Task: estimate the DFT (PBEsol) result for cubic LiLuPtSn (F-43m, cubic) (remark: doubtful).
Answer: me* 1.11 m_e

Task: estimate the DFT (PBEsol) result for HfSiS4 (I41/amd).
Answer: me* 0.33 m_e

Q: What does r2SCAN+D4 give for rhombohedral Mg4ZnS5 (R3m, rhombohedral)?
A: The me* is 0.27 m_e.

Task: estimate the WC result for trigonal Cs3H2F (P-3m1, trigonal).
Answer: me* 0.53 m_e